Calculated properties

1. bare β-Si3N4(0001), band of the C-H stretch of CH3 bonded to Si (the lower in wavenumber of 2 such; one mode per cell) at the reacting site after the step SiMe3(NMe2) → SiMe3* + NMe2*, 1.5 nm² cell: rev-vdW-DF2 (remark: the product may have lower forms) mean length of the stretching bonds 1.108 Å
2. HfO2(001) (monoclinic), hydroxylated, 7.6 bridging OH·nm⁻², ordered monolayer of the silanetriol C12H28O3Si (O-H* + R-Si(OH)3 → O-Si(OH)2R* + H2O, R = dodecyl), 3.79 molecules/nm², 1 per cell: optB88-vdW on rev-vdW-DF2 geometries (remark: this kind of calculation missed its lab check; such changes were mostly too negative; the silanes aren't cross-linked) change in work function on coating (the step in the vacuum level, with no band bending) -0.53 eV
3. the reaction N2* → 2 N* on Al/Cu-terminated θ-CuAl2(101): harmonic transition-state theory on rev-vdW-DF2 (remark: this method missed its lab check on barriers; the surface itself rearranges) log10 of the backward rate constant in s⁻¹ (300 °C, per site at unit coverages) -12.0
4. 4H-carborundum (P63mc), Cl_C-N_C pair, 4H polytype, charge +1, spin 1/2, on the hexagonal site of C and the hexagonal site of C, about C1 symmetry, nucleus: C with 4 Si at 1.87 to 1.90 Å, 4.41 Å from the atom with the most spin: HSE06 hybrid DFT isotropic ¹³C hyperfine coupling a 23.5 MHz, axial ¹³C hyperfine coupling b (A∥ = a + 2b) 1.42 MHz, net spin on the atom (in its Voronoi cell) 0.015 electrons, net s spin on the atom (in its PAW sphere) 0.003 electrons, net p spin on the atom (in its PAW sphere) 0.007 electrons
5. gaseous TiF(NH3), name: amminefluorotitanium: binary-encounter-Bethe (BEB) theory on G0W0 levels//ωB97X-D3(BJ) (remark: not checked against measurements; a ground state's spin is unsure) peak total electron-impact ionization cross section 10.1 Å², electron energy at the peak of the ionization cross section 78 eV
6. amorphous oxide with a metal composition of In:Ga:Zn = 2:3:1, Ga atom (bonded to 4 O; 3.46 Å from the defect) at interstitial H (charge -1; as H on metal; nearest metals In at 1.9 Å, In at 2.0 Å, Ga at 3.0 Å, Ga at 3.2 Å and In at 3.4 Å): HSE06 on r2SCAN geometries (remark: such values missed their lab check; a learned potential made the glass; the structure isn't a minimum in HSE06; usually not the lowest form at this charge) quadrupole coupling C_Q of ⁷¹Ga 16.8 MHz
7. a-In-Zn-O (cation ratio In:Zn = 1:5), O atom (neighbours Zn at 1.91 Å (which has 4 O), Zn at 1.96 Å (4 O), Zn at 2.01 Å (4 O), Zn at 2.24 Å (4 O)), pristine, quenched model 4, 1 eV broadening, energies calibrated against the measured ZnO peak: r2SCAN with a full core hole (remark: not checked against measurements; a learned potential made the glass) peak cross-section of the O K-edge absorption (1st of 3 peaks) 0.98 Mb, peak cross-section of the O K-edge absorption (2nd of 3 peaks) 0.40 Mb, peak cross-section of the O K-edge absorption (3rd of 3 peaks) 0.39 Mb
8. cassiterite (stannic oxide), Cr_Sn, charge 0, spin 1, about D2h symmetry, nucleus: Cr with 6 O at 1.93 to 1.96 Å, part of the defect and with the most spin: HSE06 hybrid DFT (remark: not checked against measurements) quadrupole coupling eQVzz/h of ⁵³Cr 36.6 MHz, field-gradient asymmetry η 0.26
9. the aqueous cleavage of the Sn-O bond of Sn(OH)F2-OSn(OH)3 (a cluster model of SnO2) by HF2⁻, 3 further explicit waters, etchant at 1 mol/L, a path on which the metal first binds the new group: ωB97M-V/C-PCM//B3LYP-D4 (remark: this method missed its lab check; includes the metal's uptake of water; the metal may hold too few waters; forms with a further bridge, which can be much lower, were left out) Gibbs energy of the product complex relative to the separated reactants (25 °C) -199.1 kJ/mol
10. dipalladium silicide (P-62m), Os_i: PBEsol on r2SCAN geometries (remark: not checked against measurements; it pushes an atom of Pd off its site) solution energy (against bulk Os) 2.09 eV
11. gas-phase insertion reaction of SiCl2 with VOCl3 giving VO(SiCl3)Cl2: ωB97X-D3(BJ) (remark: a species has a lower, rearranged form) Hirshfeld charge on the V in the product 0.37 e, Hirshfeld charge on the Si in the product 0.26 e
12. α-aluminium oxide (R-3c), La_Al-O_i pair, spin-1 center in the +2 charge state, symmetry close to C1: PBEsol on HSE06 geometries net spin on all the Al atoms 0.01 electrons, net spin on all the La atoms 0.03 electrons, net spin on all the O atoms 1.96 electrons
13. a free-standing (210) film of 4 cation layers cut from brookite (Pbca) TiO2, indexed on a 9.2 × 5.4 × 5.1 Å cell, with 7 H2O taken up on each face per 73 Å² cell: r2SCAN+rVV10 (remark: not checked against measurements) surface stress along the cell's 5.12 Å edge (positive if tensile) 0.09 N/m, surface stress perpendicular to the cell's 5.12 Å edge (positive if tensile) 0.44 N/m, magnitude of the shear surface stress along the cell's 5.12 Å edge 0.00 N/m
14. vapor-phase conversion of SnCl2 and GeH3 into SnCl and GeH3Cl by an abstraction mechanism: ωB97X-D3(BJ) reaction entropy at 298 K and 1 bar -17.3 J/(mol K), zero-point contribution to the reaction enthalpy 9.0 kJ/mol
15. a-Ga-Zn-O (cation ratio Ga:Zn = 1:2), O atom (bonded to 3 Zn; 3.89 Å from the defect) at interstitial H (charge -1; as H on metal; nearest metals Zn at 1.6 Å, Zn at 1.7 Å, Zn at 2.9 Å, Zn at 3.1 Å and Ga at 3.2 Å): HSE06 on r2SCAN geometries (remark: such values missed their lab check; a learned potential made the glass; usually not the lowest form at this charge) quadrupole coupling C_Q of ¹⁷O 5.04 MHz
16. amorphous In-Ga-Zn oxide (In:Ga:Zn = 1:2:1), O atom (neighbours Ga at 1.93 Å (which has 3 O), In at 2.15 Å (6 O), In at 2.22 Å (5 O); 2.9 Å from the defect) at an O vacancy holding one H (charge 0; as H on metal; the missing O was bonded to 1 In, 2 Ga and 1 Zn; nearest metals Ga at 1.8 Å, In at 1.9 Å, Zn at 2.6 Å, Ga at 2.6 Å and In at 3.6 Å): r2SCAN meta-GGA (remark: a learned potential made the glass; this form is never the stable one in HSE06) net s spin on the atom (in its PAW sphere) 0.007 electrons, net p spin on the atom (in its PAW sphere) 0.071 electrons
17. gaseous Nb(O)H(OiPr), name: hydrido(isopropoxo)oxoniobium: ωB97M-V//ωB97X-D3(BJ) (remark: not checked against measurements; a ground state's spin is unsure) adiabatic electron affinity 1.17 eV
18. amorphous SiO2/monolayer MoS2 stack, O dangling bond (backed by one Si) (charge -1; 1.5 Å into the amorphous SiO2 from the interface; nearest its centre are O at 0.0 Å, H at 1.4 Å and Si at 1.6 Å) in a stack: PBEsol on HSE06+D3(BJ) geometries (remark: atoms' shifts narrowly missed their lab check; one small model of the interface) initial-state O 1s binding-energy shift caused by the defect (one atom 0.0 Å from the defect's centre) -3.69 eV, initial-state Si 2p binding-energy shift caused by the defect (one atom 1.6 Å from the defect's centre) -2.03 eV, initial-state O 1s binding-energy shift caused by the defect (one atom 2.5 Å from the defect's centre) -1.78 eV, initial-state O 1s binding-energy shift caused by the defect (one atom 2.7 Å from the defect's centre, the lower in value of 2 sorts there) -1.38 eV, initial-state O 1s binding-energy shift caused by the defect (mean over 2 atoms 2.7 Å from the defect's centre, the higher in value of 2 sorts there) -1.23 eV, initial-state S 2p binding-energy shift caused by the defect (one atom 3.3 Å from the defect's centre) -0.40 eV
19. wurtzite gallium(III) nitride (P63mc), K_Ga, charge -1, spin 1/2, about Cs symmetry, nucleus: Ga with 4 N at 1.93 to 1.95 Å, 4.59 Å from the atom with the most spin, mean of 2 alike: DD-PBE0 on HSE06 geometries (remark: rough, as it's sensitive to the k-mesh; the isotropic part lacks core polarization) isotropic ⁶⁹Ga hyperfine coupling a 3.07 MHz, axial ⁶⁹Ga hyperfine coupling b (A∥ = a + 2b) 2.97 MHz
20. orthorhombic (oIII, Pca2_1) HfO2 with 3.12% of its oxygen sites left vacant without charge compensation, epitaxially constrained to the polar phase's +2% biaxially strained (111) plane, in its own most stable orientation, Hf32O62 cell: GGA-PBEsol (remark: not checked against measurements) energy relative to the polar Pca21 film 0.0 meV per formula unit
21. F/Si0.5Ge0.5(100)-(2×1) at a coverage of one F on each dimer atom, etch step (*Ge)(*Si)(*SiF)GeF + HF(g) → (*Ge)(*SiF)GeF2 + *SiH (HF breaking the Ge-Si back bond), at the Ge initially bonded to F (1.75 Å), Si (2.40 Å), Si (2.47 Å) and Ge (2.44 Å), breaking its 2.40 Å bond, 1.22 nm² cell: transition-state theory on HSE06-D3(BJ)//r2SCAN+rVV10 (remark: r2SCAN+rVV10 missed its lab check on barriers; one random arrangement of the alloy) log10 of the rate of crossing the barrier in s⁻¹ (from the gas at 1 Torr, per free site, 25 °C) -21.4, log10 of the rate of crossing the barrier in s⁻¹ (from the gas at 1 Torr, per free site, 250 °C) -11.0, log10 of the rate of crossing the barrier in s⁻¹ (from the gas at 1 Torr, per free site, 600 °C) -5.4, log10 of the rate constant of crossing the barrier in s⁻¹ (from the adsorbed state, 25 °C) -18.7, log10 of the rate constant of crossing the barrier in s⁻¹ (from the adsorbed state, 250 °C) -5.3, log10 of the rate constant of crossing the barrier in s⁻¹ (from the adsorbed state, 600 °C) 1.9
22. amorphous Ga-Zn oxide (Ga:Zn = 5:1), O atom (bonded to 3 Ga at 1.87 to 1.92 Å), defect-free, quenched sample 8: HSE06 on r2SCAN geometries (remark: such values missed their lab check; a learned potential made the glass) quadrupole coupling C_Q of ¹⁷O 6.33 MHz
23. Mo/o-HfO2/Mo stack in short circuit ((001)-oriented Pca2_1 film, (110)-oriented metal), 8 cation planes thick, bcc Mo strained to fit the film, abrupt single-domain model, polarization counted from cubic fluorite, with 1/2 O removed and 1/2 N added for each outermost cation at its top interface, polarized away from the top interface: PBEsol on r2SCAN+rVV10 geometries (remark: not checked against measurements) out-of-plane electric field in the film (negative if it opposes the polarization) 1.5 MV/cm
24. Al7BN8 (Cm), Ir_B, atomically ordered alloy: r2SCAN with HSE06 band edges (remark: a charge may not be stable; the carriers may be the host's own) lowest stable charge -4 e
25. one V adatom on Si(111):F (one F on each surface Si): transition-state theory on rev-vdW-DF2 with r2SCAN+rVV10's prefactor (remark: the same calculation in r2SCAN+rVV10 missed its lab check on barriers; an idealized termination) rate per path of hopping in the easiest direction (25 °C) 5.9e+10 s⁻¹, rate per path of hopping in the easiest direction (100 °C) 1.4e+11 s⁻¹
26. W interstitial in a-HfAl2O5, charge state q = +4, electron chemical potential at midgap, average over the cells' most stable sites: r2SCAN meta-GGA (remark: not checked against measurements; a learned potential made the glass) solution energy (against bulk W) 2.53 eV, solution energy (against a free W atom) -5.39 eV
27. a-In-Ga-O (cation ratio In:Ga = 1:2), O atom (bonded to 2 In and 2 Ga; 2.13 Å from the defect) at an O vacancy with one H 3.6 Å away (charge -1; as H on metal; the missing O was bonded to 1 In and 2 Ga; the metals nearest to the vacant site are In at 1.5 Å, Ga at 1.7 Å, In at 2.5 Å, Ga at 3.0 Å and Ga at 3.3 Å): HSE06 on r2SCAN geometries (remark: such values missed their lab check; a learned potential made the glass; metals trap two of the electrons, and in HSE06 such forms are almost never as stable as charge +1) quadrupole coupling C_Q of ¹⁷O 1.37 MHz
28. an In vacancy near the interface of HfO2 on In-terminated InAs(001), 0.2 Å into the InAs from interface 2, the lower cation-terminated (001) face of InAs against HfO2, at a site bonded to 2 As + 3 O: HSE06 hybrid DFT (remark: one site in one model; the carrier is trapped on other atoms nearby; the defect moves or rebonds away from this site; this method missed its lab check) isotropic In-115 hyperfine coupling of the atom with the most spin (charge state 0) 2645.4 MHz
29. zincite (zinc(II) oxide), Cu_Zn, spin-polarized, total moment 2 μB at charge state +1 and 1 μB at charge state 0: HSE06 hybrid DFT (remark: the carrier changes its orbital on the way; such barriers missed their lab check, and real ones can be far lower) classical capture barrier from the configuration-coordinate curves (hole capture at charge 0) 0.09 eV
30. an O vacancy with added H near the interface of orthorhombic Hf0.5Zr0.5O2(100) on amorphous SiO2, 3.0 Å into the orthorhombic Hf0.5Zr0.5O2 from interface 1: r2SCAN meta-GGA (remark: one site in one model; a metastable level in HSE06; the passivant doesn't stay bonded at the defect; a nearby site is lower; a lower state of another sort isn't counted; the same calculation in HSE06 missed its lab check) transition level above valence band of orthorhombic Hf0.5Zr0.5O2 (+2/+1) 0.58 eV
31. gaseous GeF(NH2)3, name: triaminofluorogermane: binary-encounter-Bethe (BEB) theory on Hartree-Fock orbitals with an ωB97M-V threshold (remark: this method missed its lab check) peak total electron-impact ionization cross section 11.4 Å²
32. amorphous In-Ga-Zn oxide (In:Ga:Zn = 3:2:1), O atom (bonded to 2 In and 1 Ga; 3.09 Å from the defect) at an O vacancy holding one H (charge +1; as H on metal; the missing O was bonded to 1 In, 1 Ga and 2 Zn; nearest metals In at 2.0 Å, Zn at 2.1 Å, Zn at 2.3 Å, Ga at 2.5 Å and In at 3.6 Å): r2SCAN meta-GGA (remark: not checked against measurements; a learned potential made the glass; includes a lasting rearrangement of the glass; without the cell's charged background, about 0.2 eV higher per unit of positive charge; with the core hole its sign may differ) initial-state O 1s binding-energy shift (relative to its element's mean in the defect-free film) 0.26 eV, initial-state O 1s binding-energy shift (relative to the same atom without the defect) -0.08 eV